[DFT-r2SCAN] V5Fe6Sn in Immm: average Bader volume per V atom = 10.7 Å3, average Bader volume per Fe atom = 14.3 Å3, average Bader volume per Sn atom = 18.9 Å3
[r2SCAN+rVV10] Sr4As3 in I-43d: average Bader volume per Sr atom = 20.4 Å3, average Bader volume per As atom = 42.4 Å3
[DFT-r2SCAN] Pd5SnBi in P4/mmm: average Bader volume per Pd atom = 18.0 Å3, average Bader volume per Sn atom = 16.9 Å3, average Bader volume per Bi atom = 19.1 Å3
[r2SCAN+U] LiTlPuCl6 in P-31c: average Bader volume per Li atom = 3.8 Å3, average Bader volume per Tl atom = 33.9 Å3, average Bader volume per Pu atom = 18.1 Å3, average Bader volume per Cl atom = 34.3 Å3